AgBiTe2 (silver bismuth ditelluride) [R-3m, #166] was studied in r2SCAN+rVV10, where its minimum anti-site pair energy equals 0.48 eV. Within DFT (r2SCAN), Ag3AsS4 (silver tetrathioarsenate) [Pmn2_1, #31] is found to have a minimum anti-site pair energy of 2.64 eV. Within DFT (r2SCAN), chalcopyrite copper gallium disulfide is found to have a minimum anti-site pair energy of 1.23 eV. Within r2SCAN+rVV10, Ag3TaTe4 [P-43m, #215] is found to have a minimum anti-site pair energy of 2.52 eV. Within r2SCAN+rVV10, Au3NbTe4 [P-43m, #215] is found to have a minimum anti-site pair energy of 2.59 eV. Within DFT (r2SCAN), AgCdInS3 [P1, #1] is found to have a minimum anti-site pair energy of 0.10 eV. Within r2SCAN+rVV10, KErTe2 [R-3m, #166] is found to have a minimum anti-site pair energy of 2.58 eV. Ca2ZnBi2 [Cmc2_1, #36] was studied in r2SCAN+rVV10, where its minimum anti-site pair energy equals 1.77 eV. Within DFT (r2SCAN), Ag2CdIn2S5 [P21] is found to have a minimum anti-site pair energy of 0.12 eV. Within DFT (r2SCAN), half-Heusler YNiSb is found to have a minimum anti-site pair energy of 7.10 eV. SrCuScTe3 [Cmcm, #63] was studied in r2SCAN+rVV10, where its minimum anti-site pair energy equals 1.85 eV. Within DFT (r2SCAN), LaPtSb [F-43m] is found to have a minimum anti-site pair energy of 4.51 eV.